r2SCAN+rVV10 run on GdTe₂O₅Cl (Pmma) finished: volume = 14.2 Å³ per atom
HSE06 run on Ca₃SbBr₆ (P-3m1) finished: calculated least direct gap = 2.11 eV
HSE06 run on Au₃SbS₃ (R3c) finished: calculated band gap = 2.00 eV
r²SCAN run on Fe₂KS₄ (I4/m) finished: density = 2.79 g/cm³, energy above competing phases = 101 meV/atom, cohesive energy = 3.86 eV/atom, states at Fermi level = 0.54 per eV per atom
r²SCAN run on Mg₃Tm (Fm-3m) finished: formation energy = -0.06 eV per atom
r²SCAN run on Sc2FeRh4AlB2 (P4/mbm) finished: density = 8.00 g/cm³, energy above competing phases = 16 meV/atom, cohesive energy = 5.95 eV/atom, states at Fermi level = 0.32 per eV per atom
r2SCAN+U run on RuFeBa₂O₆ (Fm-3m) finished: largest atomic moment = 3.94 μB, magnetisation = 0.00 T, lead of parallel spins over the best other order = -60 meV per magnetic atom
PBE run on SnInNi₄Mn₂ (R-3m) finished: calculated band gap = 0.00 eV
r²SCAN run on Ce2Ru5Ge4 (Fmmm) finished: formation energy = -0.51 eV per atom
r2SCANh run on MgLiNaSe₂ (P3m1) finished: calculated least direct gap = 3.38 eV, density = 3.17 g/cm³, energy above competing phases = -13 meV/atom
PBE run on OsLa₃I₃ (P2₁/m) finished: volume = 38.4 Å³ per atom
r2SCAN+U+rVV10 run on monoclinic sodium manganese(III) oxide finished: calculated least direct gap = 2.19 eV
PBE run on Ni2ZrSi (P63/mmc) finished: formation energy = -0.74 eV per atom
PBE run on RbWF7 (R3m) finished: net magnetic moment = 0.00 μB per atom
r2SCAN+D4 run on Lu(OH)Cl2 (P21/m) finished: calculated excess of a free layer's least direct gap over its band gap = 0.06 eV, depth of a free layer's highest filled level below the vacuum's = 8.32 eV, step in the vacuum level across a free layer = 0.00 eV, calculated excess of a free layer's band gap over the crystal's = 0.32 eV, net moment of a free layer = 0 μB per nm²
PBE run on Fe₄CoNi₄S₈ (F-43m) finished: density = 5.36 g/cm³, cohesive energy = 4.44 eV/atom, states at Fermi level = 0.50 per eV per atom [experiment: Fe4CoNi4S8 (pentlandite, Fm-3m): density = 4.8 g/cm³]
r²SCAN run on SnRh₂YSi (P4/nmm) finished: density = 8.02 g/cm³, energy above competing phases = 35 meV/atom, cohesive energy = 5.55 eV/atom, states at Fermi level = 0.39 per eV per atom
r2SCAN+rVV10 run on stannite InZn₂CuS₄ (I-42m) finished: net magnetic moment = 0.00 μB per atom
a search for the first decomposition (r2SCAN+U), in part estimated by learned potentials run on Rb3MnO4 (P21/m) (remark: the crystal is unstable) finished: energy to give off O2 = 5.11 eV per molecule
r2SCAN+U run on NiPrO₃ perovskite (Pnma) (remark: 4f moments left out) finished: largest atomic moment = 1.42 μB, magnetisation = 0.21 T, size of the spin polarisation at Fermi level = 100 %, lead of parallel spins over the best other order = 39 meV per magnetic atom
HSE06 run on AuRbC₂ (P4/mmm) finished: calculated least direct gap = 3.09 eV
r2SCAN+rVV10 run on TlPbBrCl2 (Cmcm) finished: volume = 31.1 Å³ per atom
r2SCAN+U run on Tl₄Cr₈O₂₅ (Cm) finished: density = 4.66 g/cm³, energy above competing phases = 43 meV/atom
r²SCAN run on MgCu₂Te₂ (P-3m1) finished: formation energy = -0.36 eV per atom